{"compound": "amorphous InGaZnO4 of low density (4.75 g/cm³)", "system": "O atom (bonded to 2 Ga and 1 Zn; 3.01 Å from the defect) at interstitial H (charge -1; as H on metal; nearest metals Ga at 1.6 Å, Zn at 2.1 Å, Ga at 3.2 Å, Zn at 3.4 Å and In at 3.7 Å)", "method": "r²SCAN", "remark": "not checked against measurements; a learned potential made the glass; usually not the lowest form at this charge; without the cell's charged background, about 0.2 eV higher per unit of positive charge; with the core hole its sign may differ", "initial-state O 1s core-level shift (CLS) from the mean O binding energy in the defect-free film [eV]": -0.47, "initial-state O 1s core-level shift (CLS) from the same atom's binding energy in the pristine structure [eV]": -0.12}
{"compound": "dimerized Si(100) (2×1) with a monolayer of F, one on each dimer atom", "system": "surface Si atom (bonded to F and 2 Si, and to O of the adsorbate; 1.4 Å below the adsorbate-free surface's top heavy atom) beside reacted CoCp(CO)2 (inserted into a surface Si-Si bond), surface concentration Γ = 0.85 nm⁻²", "method": "PBEsol ΔSCF on r2SCAN+rVV10 geometries", "remark": "its lab check passed, but had no case like this; other products may be lower", "Si 2p3/2 XPS binding energy referred to the vacuum level of the surface before adsorption and calibrated to a single measured peak [eV]": 107.37, "binding energy offset of the silicon 2p3/2 photoemission peak from the substrate's own peak [eV]": 1.73}
{"compound": "bond-switch-generated a-SiO2 of normal density", "system": "one Ne atom, most favorable site in one cell, center to nearest glass atom 3.1 Å before insertion, shortest contact after insertion 3.10 Å for Ne–O, no thermal motion", "method": "r2SCAN+rVV10", "remark": "the glass is a bond-switching model", "net atomic charge on Ne (Bader) [e]": -0.01, "largest atomic displacement u_max (glass atoms only) [Å]": 0.01, "distortion energy of the glass matrix [eV]": 0.00}
{"compound": "monoclinic HfO2", "space_group": "P21/c", "system": "Mn on Hf's site, charge 0, spin 3/2, about C1 symmetry, nucleus: Mn with 6 O at 1.84 to 2.16 Å, part of the defect and with the most spin", "method": "DD-PBE0 on HSE06 geometries", "remark": "not checked against measurements; the sign means little, as η is near 1", "⁵⁵Mn quadrupole coupling constant C_Q [MHz]": 14.2}
{"compound": "anatase (TiO2)", "system": "Ge atom occupying a Ti lattice site, at the chemical-potential limit giving the lowest formation energy, Δμ(Ge) = -3.25 eV, Δμ(Ti) = -7.8 eV (elemental references)", "method": "r2SCAN with HSE06 band edges + a polaron self-interaction correction", "remark": "not checked against measurements", "formation energy (charge +1, Fermi level at VBM) [eV]": -0.21}
{"compound": "N/Ti-terminated TiN(100) with adsorbed O2", "method": "rev-vdW-DF2", "remark": "this method missed its lab check on binding energies", "ΔG_ads (harmonic approximation, 200 °C, 10 Pa) [eV]": -1.78, "ΔG_ads (harmonic approximation, 300 °C, 10 Pa) [eV]": -1.53, "ΔG_ads (harmonic approximation, 400 °C, 10 Pa) [eV]": -1.27}
{"compound": "surface-bound NH2 on the (0001) facet of ruthenium", "system": "1.02 nm² surface supercell", "method": "optB88-vdW//rev-vdW-DF2", "mean energy of formation per adsorbate from NH3(g) and H2(g) at 13.8 per nm² [eV]": -0.04, "mean energy of formation per adsorbate from NH3(g) and H2(g) at 15.7 per nm² [eV]": 0.34}
{"compound": "CH2CHCH2 on the (110) surface of molybdenum precovered with 10.7 oxygen atoms per nm²", "system": "1.12 nm² surface supercell", "method": "r2SCAN+rVV10//rev-vdW-DF2", "remark": "the same calculation in rev-vdW-DF2 missed its lab check on clean surfaces; the layer rearranges into a higher form than its reference, and a lower one may exist; the layer has a lower arrangement that the search missed", "ΔE_f [CH4(g)/H2(g) reference] [eV]": 1.96, "ΔE_ads relative to the clean surface (positive = weaker adsorption) [eV]": 0.74}
{"compound": "gaseous SrF2", "system": "name: strontium difluoride", "method": "binary-encounter-Bethe (BEB) theory on Hartree-Fock orbitals with an ωB97M-V threshold", "remark": "not checked against measurements", "total electron-impact ionization cross section at the peak [Å²]": 5.64, "electron energy at the ionization cross section maximum [eV]": 92}
{"compound": "clean tungsten (110) surface", "system": "bis(ethylcyclopentadienyl)ruthenium adsorbed, 1.13 nm² surface unit cell", "method": "transition-state theory on r2SCAN+rVV10", "remark": "crowded by its periodic images; the adsorbed molecule has a nearly broken bond", "Arrhenius activation energy for molecular desorption (250 °C) [eV]": 4.53, "log10(ν_des / s⁻¹) for desorption of the intact molecule at 250 °C": 18.9, "log10 of the first-order rate constant for molecular desorption in s⁻¹ at 150 °C": -35.0, "log10 of the first-order rate constant for molecular desorption in s⁻¹ at 250 °C": -24.7, "log10 of the first-order rate constant for molecular desorption in s⁻¹ at 350 °C": -17.7, "log10 of the first-order rate constant for molecular desorption in s⁻¹ at 450 °C": -12.7}
{"compound": "zircon-type HfSiO4", "system": "hafnium–oxygen divacancy (Va_Hf–Va_O), charge -3, spin 1/2, about Cs symmetry, nucleus: O with 1 Si at 1.63 Å and 2 Hf at 2.19 to 2.28 Å, 1.63 Å from the atom with the most spin", "method": "HSE", "remark": "the sign means little, as η is near 1", "C_Q(¹⁷O) [MHz]": 3.35, "electric field gradient asymmetry parameter": 0.95}
{"compound": "epsilon-CoSi", "system": "Be atom occupying a Co lattice site", "method": "GGA-PBEsol", "remark": "not checked against measurements", "algebraically smallest eigenvalue of P_ij, the elastic dipole tensor (positive if the crystal expands) [eV]": 0.6, "intermediate eigenvalue of the elastic dipole tensor (positive for lattice expansion) [eV]": 0.6, "highest principal component of the elastic dipole tensor, P_max (positive for expansion of the host) [eV]": 2.4}
{"compound": "adsorbed Cl atom on the bare (100) surface of copper", "system": "at an adsorbate coverage of 0.99 per square nanometre", "method": "r2SCAN+rVV10", "d_min(Cl_ads-Cu_surf) [Å]": 2.45}
{"compound": "the reaction hfac* + HCOOH* → Hhfac* + HCOO* on Ir(211)", "system": "Hhfac: hexafluoroacetylacetone (enol), hfac: hexafluoroacetylacetonate", "method": "r2SCAN+rVV10//rev-vdW-DF2", "remark": "not checked against measurements", "ΔE_rxn (species adsorbed separately) [eV]": -0.95}
{"compound": "Al2O3", "space_group": "R-3c", "system": "brittle cleavage parallel to the (01-12) crystallographic plane, corundum phase, O termination on both faces, interlayer spacing 1.35 Å at the cleavage plane", "method": "r²SCAN", "remark": "not checked against measurements", "relaxed cleavage energy (sum over both faces, 1×1 cell) [J/m²]": 3.90, "ideal work of separation W_sep to create two unrelaxed surfaces [J/m²]": 5.02, "σ_max of the rigid traction–separation curve [GPa]": 43.1, "separation δ at maximum traction [Å]": 0.41, "unrelaxed work of separation per bond broken [eV]": 1.91}
{"compound": "8-formula-unit anatase TiO2 cell containing 2 substitutional Ga_Ti and 2 interstitial Li_i", "system": "most stable configuration found, cell and ions fully relaxed, P-1 symmetry, ideal anatase axes (a ≤ b)", "method": "PBEsol on r2SCAN+rVV10 geometries", "remark": "this method missed its lab check", "optical dielectric constant along the a axis": 6.18, "high-frequency dielectric constant along b": 5.82, "ε^∞_cc": 5.55}